Simulation summary

At the r2SCAN level, orthorhombic SrNi5Sn3 (Cmcm) shows an absorption cross section per unit volume of a small sphere in water from 400 to 700 nm of 25 μm²/μm³ and an absorption cross section per unit volume of a small sphere in water from 700 to 1350 nm of 6.0 μm²/μm³.